## Ba/Nb-codoped HfO2 in the antipolar Pbca phase, 6.25 cation% Ba and 12.5 cation% Nb, σ = 0, single SQS configuration, Hf26Nb4Ba2O64
r²SCAN+rVV10 results
remark: not checked against measurements
energy relative to the polar orthorhombic Pca2_1 phase: -21.1 meV per formula unit

## β-Si3N4, Se_N, charge -2, spin 1/2, on the N site with 3 Si at a mean 1.74 Å, about C1 symmetry, nucleus: Si with 4 N at 1.69 to 1.75 Å, 5.53 Å from the atom with the most spin
r²SCAN on HSE06 geometries results
remark: this charge is never the stable one
net spin within the atom's Voronoi cell: 0.005 electrons

## MoC (P-6m2, hexagonal), Au in solid solution, chemical potentials bounded by the elemental phases or spontaneous vacancy formation, competing compounds not considered
PBEsol on r²SCAN geometries results
remark: the same calculation in r2SCAN missed its lab check
activation energy for Mo-vacancy-mediated diffusion at equilibrium under Mo-rich conditions, referenced to the most stable site: 8.92 eV
C-rich equilibrium activation enthalpy of diffusion via V_Mo, with its most stable site as the zero of energy: 8.47 eV

## germanium (100) surface in the 2×1 reconstruction with one hydrogen atom at each end of every dimer, etch step (*Ge)2(*GeH)Ge(OH) + H2O(g) → (*Ge)2Ge(OH)2 + *GeH2 (H2O breaking the Ge-Ge dimer bond), 1.28 nm² supercell
rev-vdW-DF2//r²SCAN+rVV10 results
remark: r2SCAN+rVV10 missed its lab check on barriers
activation energy from the adsorbed state: 1.13 eV
transition-state energy minus the sum of the isolated reactant energies: 0.66 eV
activation energy of the reverse reaction: 0.82 eV

## HfZrO4 (Pc, monoclinic), C_O–Sr_Hf, polar orthorhombic phase, alternating Hf and Zr (001) planes, -2 charge state, 4-fold coordinated O site, C1 symmetry
DFT (r2SCAN) results
bond length r(C–O) in the defect centre: 1.565 Å
net μ_spin: 0 Bohr magnetons

## bare ZrN(100), ordered monolayer of the thiol C10H5F17S (R-SH → RS* + ½ H2, R = 1H,1H,2H,2H-perfluorodecyl), 3.82 molecules per nm², 2 per cell
rev-vdW-DF2 results
number of gauche dihedrals in the tail chains: 0 per cell
average number of bonds to the surface: 2 per molecule
average adsorbate–substrate bond length d(S–Zr): 2.75 Å

## amorphous In-Ga-O with In:Ga = 3:1, O atom (bonded to 2 In and 1 Ga; 3.03 Å from the defect) at an O vacancy holding one H (charge +1; as H on metal; the missing O was bonded to 3 In and 1 Ga; nearest metals Ga at 1.8 Å, In at 2.2 Å, In at 2.3 Å, In at 2.8 Å and Ga at 3.4 Å)
LAK on r²SCAN geometries results
remark: such values missed their lab check; a learned potential made the glass
¹⁷O QCC (C_Q): 3.69 MHz

## hydroxylated (-111) facet of m-HfO2 bearing 2.3 terminal and 2.3 bridging OH groups plus 2.3 adsorbed H2O per nm², surface Hf atom (bonded to 6 O, and to N of the adsorbate; 1.8 Å below the adsorbate-free surface's top heavy atom) beside the adsorbed product of the step O-H* + Ta(NMe2)5 → O-Ta(NMe2)4* + HNMe2, surface coverage 0.76 nm⁻²
HSE06 ΔSCF on r²SCAN+rVV10 geometries results
remark: its lab check passed, but had no case like this; its calibration, in a metal, may not carry over; the product may have lower forms; less sure for a transition metal in a compound
Hf 4f7/2 core ionization energy (relative to the vacuum level of the surface with no adsorbate, calibrated using one experimental peak): 21.04 eV

## transition state of the gas-phase protolysis ScCp3 + CH3OH → Sc(CH3O)Cp2 + CpH, via the spin-singlet route
ωB97X-D3(BJ) results
length of the Sc-C bond being cleaved: 2.71 Å
Mayer bond order of the scissile scandium–carbon bond: 0.51
length of the H-O bond being cleaved: 1.32 Å
Mayer bond order of the scissile hydrogen–oxygen bond: 0.32
Sc-O distance (forming bond): 2.05 Å
MBO(Sc···O) for the bond being formed: 0.57

## [Ru(C2H5O7P2)(OH)(H2O)2](aq), octahedral, triplet, ligand bound by 1 alcohol O and 2 phosphoryl O, protonated at phosphoryl O ×2; ligand, in any protonation state: 1-hydroxyethane-1,1-diphosphonate
ωB97M-V/SMD//B3LYP-D4 with no outer waters results
Ru IAO atomic charge: 1.62 e
intrinsic atomic orbital (IAO) charge of the 1-hydroxyethane-1,1-diphosphonate ligand: -1.66 e
average IAO charge per water ligand: 0.21 e
OH ligand charge (IAO): -0.39 e
highest IAO charge on any H atom: 0.451 e
electron spin population at the ruthenium centre: 1.54

## wurtzite Al0.67Sc0.33N(0001) capacitor with short-circuited Pt(111) electrodes, 8 cation planes thick, ordered alloy with zigzag chains of the rarer cation, fcc Pt strained to fit the film, single domain, with In in place of all the outermost cations at its top interface, at the bottom electrode
r²SCAN+rVV10 results
remark: this method missed its lab check; a band edge is near the Fermi level in r2SCAN+rVV10, so carriers may spill into the film; an interface reacted; includes any change in the interface's bonding
electron barrier with polarization pointing away from the electrode minus that with it pointing toward the electrode: -0.05 eV
effective screening length of the electrodes: -0.002 Å

## amorphous Ga-Zn-O with Ga:Zn = 2:1, Zn atom (bonded to 4 O; 3.89 Å from the defect) at an O vacancy (charge 0; the missing O was bonded to 2 Ga and 1 Zn; nearest metals Ga at 1.5 Å, Ga at 1.6 Å, Zn at 1.6 Å, Zn at 3.7 Å and Ga at 3.8 Å)
HSE06 on r²SCAN geometries results
remark: such values missed their lab check; a learned potential made the glass
zinc-67 quadrupolar coupling C_Q: 37.1 MHz